{"formula": "FeClO2", "sg": "P2/c, #13", "xc": "r2SCAN+U", "convex hull distance ΔE_hull [meV/atom]": 222, "density ρ [g/cc]": 4.09}
{"formula": "Rh4Pd", "sg": "Immm, #71", "xc": "r²SCAN", "ωp [eV]": 7.29, "vF,rms [×10⁵ m/s]": 4.53, "ρλ [×10⁻¹⁶ Ω m²]": 4.55, "minimum plasma frequency [eV]": 6.75, "maximum Drude plasma frequency [eV]": 7.83, "product of resistivity and electron mean free path along the most favourable axis [×10⁻¹⁶ Ω m²]": 3.94}
{"formula": "CaPt2Zn9", "sg": "I41/amd, #141", "xc": "r²SCAN", "formation enthalpy [eV/atom]": -0.42}
{"formula": "Sr2Zn4GaSi3", "sg": "P-4m2", "xc": "r²SCAN", "R(450 nm) [%]": 53, "R(550 nm) [%]": 46, "R(633 nm) [%]": 45, "R(650 nm) [%]": 45}
{"formula": "BaAu3In3", "sg": "Pmmn, #59", "xc": "r²SCAN", "absorption cross section per unit volume of a small sphere in water from 400 to 700 nm [μm²/μm³]": 18, "absorption cross section per unit volume of a small sphere in water from 700 to 1350 nm [μm²/μm³]": 3.9}
{"formula": "YZn11Ge", "sg": "C2/m, #12", "xc": "r²SCAN", "number of electrons in occupied 4p states per Ge atom": 3.9, "occupied Ge 4p band center relative to the Fermi level [eV]": -4.26}
{"formula": "Np2H4S", "sg": "R-3m, #166", "xc": "HSE06", "computed VBM–CBM gap [eV]": 1.94}
{"formula": "Tl2BaTe2", "sg": "R-3m, #166", "xc": "r2SCAN+rVV10", "E(VB) − E(VB−1) [eV]": 0.87}